At the r2SCAN+rVV10 level, KTe3 (space group Cmcm) shows a magnetic moment of 0.00 Bohr magnetons per atom.
At the HSE06 level, As1 O1 Y1 Zn1 (space group P4/nmm) shows a magnetic moment of 0.00 Bohr magnetons per atom.
According to r²SCAN, Ga3 Ge3 Rh4 Sr1 (space group P-6m2) has a magnetic moment of 0.00 Bohr magnetons per atom.
According to r²SCAN, B5 Nb3 (space group P-62m) has a magnetic moment of 0.00 Bohr magnetons per atom.
According to r²SCAN, Cl2 Cs2 H1 I3 (space group C2/m) has a magnetic moment of 0.00 Bohr magnetons per atom.
According to rev-vdW-DF2, MoAsTe2 (space group P-3m1) has a magnetic moment of 0.00 Bohr magnetons per atom.
According to r2SCAN+D4, HfTiS4 (space group P-3m1) has a magnetic moment of 0.00 Bohr magnetons per atom.
According to PBEsol, Mg1 Pt1 Zr1 (space group F-43m) has a magnetic moment of 0.18 Bohr magnetons per atom.
At the r²SCAN level, Tl3CuSn2S6 (space group P63) shows a magnetic moment of 0.00 Bohr magnetons per atom.
At the r²SCAN level, O3 Ta1 Tl1 (space group P4/nmm) shows a magnetic moment of 0.00 Bohr magnetons per atom.
At the r²SCAN level, C2 Th1 U1 (space group R-3m) (remark: the magnetic order is undecided) shows a magnetic moment of 0.00 Bohr magnetons per atom.
At the r²SCAN level, Au4 Ba1 Sn12 (space group Im-3) shows a magnetic moment of 0.00 Bohr magnetons per atom.
According to r²SCAN, BaThO3 (space group Pnma) has a magnetic moment of 0.00 Bohr magnetons per atom.
At the PBEsol level, RuGaSb (space group F-43m) shows a magnetic moment of 0.00 Bohr magnetons per atom.
According to r²SCAN, MgMn2N2 (space group C2/m) has a magnetic moment of 0.00 Bohr magnetons per atom.
At the r²SCAN level, ZrRhSb (space group Pnma) shows a magnetic moment of 0.00 Bohr magnetons per atom.
According to r2SCAN+rVV10, C2 N4 Th1 (space group I4/mcm) has a magnetic moment of 0.00 Bohr magnetons per atom.
According to r²SCAN, Zr5Ge3C (space group P63/mcm) has a magnetic moment of 0.00 Bohr magnetons per atom.
According to r2SCAN+rVV10, Hf1 S1 Se1 (space group F-43m) has a magnetic moment of 0.00 Bohr magnetons per atom.
At the r²SCAN level, Ge1 Sb1 Th1 (space group P4/nmm) shows a magnetic moment of 0.00 Bohr magnetons per atom.
According to r²SCAN, P1 Tc1 (space group Pnma) has a magnetic moment of 0.00 Bohr magnetons per atom.
According to r2SCAN+rVV10, Ba3Ir2H12 (space group P-3m1) has a magnetic moment of 0.00 Bohr magnetons per atom.
According to vdW-DF-cx, Hg2 S2 Ta1 (space group R-3m) has a magnetic moment of 0.00 Bohr magnetons per atom.
According to r²SCAN, Ag1 Ba3 Cu1 O5 (space group C2/c) has a magnetic moment of 0.00 Bohr magnetons per atom.
According to rev-vdW-DF2, ice XI (H$_{2}$O) has a magnetic moment of 0.00 Bohr magnetons per atom.
At the r2SCAN+rVV10 level, Hg3Ta2O2F8 (space group C2/m) shows a magnetic moment of 0.00 Bohr magnetons per atom.
According to r²SCAN, H1 Na4 Sb1 (space group Cmc2$_{1}$) has a magnetic moment of 0.00 Bohr magnetons per atom.
According to r2SCAN+rVV10, C2 N2 Pb1 S2 (space group C2/c) has a magnetic moment of 0.00 Bohr magnetons per atom.
According to r²SCAN, Ga1 Ge1 Pt1 (space group F-43m) has a magnetic moment of 0.00 Bohr magnetons per atom.
According to r²SCAN, Li1 Rh6 Si4 (space group P-6m2) has a magnetic moment of 0.00 Bohr magnetons per atom.
According to r2SCAN+rVV10, AuAlGeTe3 (space group R3m) has a magnetic moment of 0.00 Bohr magnetons per atom.
At the r2SCAN+rVV10 level, Li2VO2N (space group C2/m) shows a magnetic moment of 0.00 Bohr magnetons per atom.